Computed values

1. orthorhombic BPt$_2$Rh (space group Pmmn, #59), neutral Pt-on-Rh antisite (Pt$_\text{Rh}$), 32-atom cell: HSE12s average DOS within approximately ±0.4 eV of the Fermi level 0.458 states/eV per atom
2. monoclinic Hf$_3$PtS$_4$Se$_4$ (space group Cm, #8), neutral S vacancy (V$_\text{S}$) (site 1 of 4), 24-atom cell: evGW0@r2SCAN computed width of the largest electronic gap close to E$_F$ 1.137 eV, computed HOMO-LUMO gap 1.137 eV
3. YCu2O4 (space group C2/c), As substituting for O, 1 in 16: DFT-r2SCAN lattice parameter a 8.108 Å, b-axis lattice constant 9.699 Å, unit-cell parameter c 5.822 Å, doped-site bond distance d$_{avg}$, averaged over the 2 nearest neighbours 2.008 Å, ΔV$_{atom}$/V$_{atom}$ 6.995 %
4. tetragonal ordered Zr$_4$PtIn$_{0.5}$Ga$_{2.5}$ (space group I4/mmm, #139): DFT-HSE06 computed bandgap energy 0.00 eV
5. Ba2ZnBi2 (space group Ibam): HISS computed minimum direct band gap 0.960 eV
6. Ca$_2$In$_3$Pd$_2$, thin (110)-oriented layer, about 8 Å thick (on the ordered crystal's own axes), with Sr for the outermost Ca: DFT-r2SCAN E$_{vac}$ − E$_F$ 2.68 eV
7. SrCa2Zn9 (space group R-3m): SG4 average DOS within approximately ±0.4 eV of the Fermi level 0.411 states/eV per atom
8. monoclinic ordered CuGa$_{0.5}$Al$_{0.5}$SSe (space group C2, #5), Cl on the S site (Cl$_\text{S}$), 12.5% Cl: DFT-r2SCAN net spin magnetic moment per cell 1 Bohr magnetons, maximum spin magnetic moment on a single atom 0.261 Bohr magnetons